According to DFT-r2SCAN, the O self-interstitial (O_i) in AlRuO4 (space group P2_1/c, no. 14) has a binding energy of one added O atom of -2.57 eV, a volume that one added O atom takes up of 6.8 Å³ and a change of the cell's net moment with one O atom added of 2 μB.